First-principles data

MACE-MPA-0 (machine-learned potential) run on BaCa2Zn (#123) finished: formation energy per atom = -0.09 eV per atom
GGA-PBEsol run on Au4InSn3 (Pmm2) finished: formation energy per atom = -0.22 eV per atom
vdW-DF2 run on Mg2NiCu (Fm-3m) finished: formation energy per atom = -0.23 eV per atom
r2SCAN+D4 run on Cu4S3O (#121) finished: formation energy per atom = -0.31 eV per atom